Be2PbK2F8 (space group R-3m) by r2SCAN → net magnetization 0.00 μ_B/atom
Zn2GeSe2S2 (space group Fmm2) by r2SCAN → net magnetization 0.00 μ_B/atom
AlGaTh (space group P-6m2) by r2SCAN+rVV10 → net magnetization 0.00 μ_B/atom
Mn2BaSb2 (space group I4/mmm) by r2SCAN+rVV10 → net magnetization 0.00 μ_B/atom
Al2MgSe4 (space group R-3m) by r2SCAN+rVV10 → net magnetization 0.00 μ_B/atom
CsAsO2 (space group Ama2) by r2SCAN+rVV10 → net magnetization 0.00 μ_B/atom
ScCl2 (space group R3m) by PBEsol (remark: the magnetic order is undecided) → net magnetization 0.32 μ_B/atom
BaCrH3 (space group Pm-3m) by r2SCAN+rVV10 → net magnetization 0.91 μ_B/atom
KSbBr2F2 (space group P2/c) by r2SCAN+rVV10 → net magnetization 0.00 μ_B/atom
BiSr (space group Cmcm) by r2SCAN → net magnetization 0.00 μ_B/atom
PbSiO3 (space group P2/c) by r2SCAN → net magnetization 0.00 μ_B/atom
ordered W0.5Mo0.5Te2 (space group Pmma) by r2SCAN+D4 → net magnetization 0.00 μ_B/atom
Ta2Sn2O7 (space group I41md) by r2SCAN → net magnetization 0.00 μ_B/atom
RhAs3 (space group Im-3) by r2SCAN → net magnetization 0.00 μ_B/atom
Ge2Sb2Se5 (space group P-3m1) by optB86b-vdW → net magnetization 0.00 μ_B/atom
RhLi2H3 (space group I4/mmm) by r2SCAN+rVV10 → net magnetization 0.00 μ_B/atom
Cd4PdPr (space group P-6m2) by r2SCAN (remark: 4f moments left out) → net magnetization 0.00 μ_B/atom
Ga3In4Se3 (space group P-3) by r2SCAN+rVV10 → net magnetization 0.00 μ_B/atom
BiLiNa2O4 (space group P2/m) by PBEsol → net magnetization 0.00 μ_B/atom
Cu3LiS8 (space group C2/m) by r2SCAN → net magnetization 0.00 μ_B/atom
Be4TeO7 (space group F-43m) by HSE06 → net magnetization 0.00 μ_B/atom
SnPb2Rh3 (space group P6/mmm) by r2SCAN → net magnetization 0.00 μ_B/atom
MnV (space group Pm-3m) by r2SCAN → net magnetization 0.10 μ_B/atom
Bi2Na5H (space group Cm) by r2SCAN → net magnetization 0.00 μ_B/atom
ZrSc2As (space group I-4) by r2SCAN (remark: the magnetic order is undecided) → net magnetization 0.19 μ_B/atom
V2BaO6 (space group C2/m) by r2SCAN+rVV10 → net magnetization 0.00 μ_B/atom
Ta2Hg3O2F8 (space group P-1) by r2SCAN+rVV10 → net magnetization 0.00 μ_B/atom
BePdSi3 (space group P-4m2) by r2SCAN → net magnetization 0.00 μ_B/atom
SnNa2P2 (space group Cmc21) by r2SCAN+rVV10 → net magnetization 0.00 μ_B/atom
K2MoO6C (space group C2) by PBEsol → net magnetization 0.00 μ_B/atom
ZrP2O7 (space group R-3) by vdW-DF3-opt2 → net magnetization 0.00 μ_B/atom
ThGe (space group Cmcm) by r2SCAN → net magnetization 0.00 μ_B/atom